## zirconium carbide [P6_3mc]
LAK results
remark: doubtful: it includes the strain energy of another functional's geometry
E_f: -0.5 eV per atom
observed: ZrC (Fm-3m): formation enthalpy = -44.1 kcal/mol (298 K)